Crystal  System  Method  Remark  Quadrupole coupling C_Q of ¹⁷O [MHz]  Field-gradient asymmetry η
amorphous InGaZnO4 of low density (5.24 g/cm³)  O atom (bonded to 2 In, 1 Ga and 1 Zn; 2.61 Å from the defect) at an O vacancy holding one H (charge -1; as H on metal; the missing O was bonded to 2 In and 2 Zn; nearest metals In at 1.7 Å, Zn at 1.8 Å, In at 2.1 Å, Zn at 2.3 Å and Ga at 3.4 Å)  r2SCAN  such values missed their lab check; a learned potential made the glass; it may ionize in a larger cell; metals trap two of the electrons, and in HSE06 such forms are almost never as stable as charge +1  -3.17  0.41